r2SCAN+D3(BJ) run on Hf2ZrSeTe5 (No. 156), under an applied pressure of 2 GPa finished: relative volume change = -6.090 %
r²SCAN run on aluminum nitride (No. 136), under an applied pressure of 3 GPa finished: relative volume change = -1.461 %